Simulation summary

I-42d AgAlTe2(110) on F-43m AlSb(110) by r²SCAN+rVV10 -> reversible work per unit area to separate the interface into two free surfaces 1.11 J/m², minimum distance across the interface 2.64 angstrom, dipole at the interface -0.06 eV
hexagonal V$_{2}$AlC(0001) covered by hexagonal TaSi$_{2}$(0001) by r²SCAN+rVV10 -> work per unit area to separate the interface into two free surfaces 6.03 J/m², minimum interfacial distance 2.55 angstrom, Φ(TaSi$_{2}$) − Φ(V$_{2}$AlC) -0.56 eV
Os$_{3}$Ru–a-HfO$_{2}$ interface by r²SCAN with HSE06 band edges (remark: a learned potential made the glass; doubtful) -> p-type SBH 3.437 eV
cubic KCl(100) covered by tetragonal Hf$_{2}$Si(001) by r²SCAN+rVV10 (remark: this method failed a lab check: work of separation) -> work per unit area to separate the interface into two free surfaces 0.47 J/m²
In$_{0.875}$Al$_{0.125}$As$_{0.8125}$Sb$_{0.1875}$/In$_{0.3125}$Al$_{0.6875}$As$_{0.5}$Sb$_{0.5}$ heterostructure, coherently strained to (001)-oriented GaSb by HSE06 + SOC -> conduction band discontinuity ΔE$_{c}$ (positive if higher in In$_{0.3125}$Al$_{0.6875}$As$_{0.5}$Sb$_{0.5}$) 0.906 eV, valence band discontinuity ΔE$_{v}$ (positive if higher in In$_{0.875}$Al$_{0.125}$As$_{0.8125}$Sb$_{0.1875}$) 0.010 eV, calculated band gap of In$_{0.875}$Al$_{0.125}$As$_{0.8125}$Sb$_{0.1875}$ 0.362 eV, calculated band gap of In$_{0.3125}$Al$_{0.6875}$As$_{0.5}$Sb$_{0.5}$ 1.278 eV
amorphous Ge0.9Sm0.1O1.95 on GaN by dielectric-dependent PBE0 (remark: a learned potential made the glass; 4f levels left out) -> calculated insulator band gap 6.285 eV
Pnma LaGaO3(100) on Pm-3m SrTiO3(110) by r²SCAN+rVV10 with dielectric-dependent hybrid r²SCAN band edges (remark: this method missed its lab check) -> valence band discontinuity ΔE$_{v}$ (positive if higher in LaGaO$_{3}$) -0.48 eV, conduction band discontinuity ΔE$_{c}$ (positive if higher in LaGaO$_{3}$) 2.25 eV
orthorhombic InGaN$_{2}$(010) [wurtzite (10-10)]/rhombohedral YOF(0001) interface by r²SCAN+rVV10 with HSE06 band edges -> valence band discontinuity ΔE$_{v}$ (positive if higher in InGaN$_{2}$) 1.99 eV, conduction band discontinuity ΔE$_{c}$ (positive if higher in InGaN$_{2}$) -3.08 eV
Sm/AlAs(110) by r²SCAN with HSE06 band edges (remark: this method failed a lab check: a barrier's change between two contacts on one III–V crystal; this method failed a lab check: a barrier's change between two nitrides or other such compounds on Si or Ge; 4f levels left out) -> n-type SBH 0.52 eV, p-type SBH 1.47 eV
crystalline MoWC2 on amorphous HfO2 with 4.5 O/nm² between them by r²SCAN (remark: a learned potential made the glass; this method failed its lab check) -> WF_eff 4.328 eV
tetragonal TmOI(001) covered by cubic NdSb(100) by r²SCAN+rVV10 (remark: this method failed a lab check: work of separation) -> work per unit area to separate the interface into two free surfaces 0.26 J/m²
crystalline Hf3Ta on amorphous ZrO2 by r²SCAN with HSE06 band edges (remark: a learned potential made the glass; doubtful) -> p-type SBH 4.378 eV
I4/mcm V5Si3(110) on P-4m2 InGaP2(100) [zincblende (110)] by r²SCAN+rVV10 -> minimum interfacial distance 2.35 angstrom, interfacial dipole energy -0.38 eV
TiSb on AlN(0001) by r²SCAN with HSE06 band edges (remark: this method failed its lab check) -> n-type SBH 1.94 eV, p-type SBH 3.67 eV
ZnTe$_{0.4375}$S$_{0.5625}$/ZnSe heterostructure, coherently strained to (001)-oriented GaAs by HSE06 + SOC -> conduction band discontinuity ΔE$_{c}$ (positive if higher in ZnSe) -0.327 eV, valence band discontinuity ΔE$_{v}$ (positive if higher in ZnTe0.4375S0.5625) 0.446 eV, calculated band gap of ZnTe0.4375S0.5625 2.200 eV, calculated band gap of ZnSe 2.318 eV
Ir(111) on scheelite-type CaMoO$_{4}$(001) by r²SCAN+rVV10 (remark: this method failed a lab check: a work of adhesion's change between two substrates) -> reversible work per unit area to separate the interface into two free surfaces 0.74 J/m², adhesion energy W$_{ad}$ (capped at twice the metal's surface energy) 0.74 J/m², contact angle 138 °